First-principles data

Crystal, Symmetry, Functional, Mean static permittivity, Mean polar phonon [meV], Mean phonon [meV]
tetragonal YOF, P4/nmm, DFT (r2SCAN), 13.1, 62, 37
orthorhombic AgCu2PS4, No. 31, DFT (r2SCAN), 9.6, 33, 27